Computed values

Task: estimate the PBEsol result for rhombohedral Ti$_{2}$PdCu$_{2}$Zn$_{2}$(10$\bar{1}$1) surface in R$\bar{3}$m (t$_{film}$ = 3.6 Å).
Answer: near-Fermi-level density of states (DOS, window half-width ≈ 0.2 eV) 0.986 states/eV per atom, spin polarization P close to the Fermi level 19.65 % and largest on-site spin moment 0.438 μB

Task: estimate the r2SCAN result for the (010) surface of Ni3CuSn3 in Cm (8.1 Å film).
Answer: near-Fermi-level density of states (DOS, window half-width ≈ 0.2 eV) 0.602 states/eV per atom

Q: What does r2SCAN give for the (110) surface of TiW in Cmme (7.7 Å film)?
A: The near-Fermi-level density of states (DOS, window half-width ≈ 0.2 eV) is 1.159 states/eV per atom.

Task: estimate the PBEsol result for the (100) surface of Y3Fe2B2N3 in I4/mmm (5.1 Å film).
Answer: near-Fermi-level density of states (DOS, window half-width ≈ 0.2 eV) 0.539 states/eV per atom, spin polarization P close to the Fermi level -12.61 % and largest on-site spin moment 2.051 μB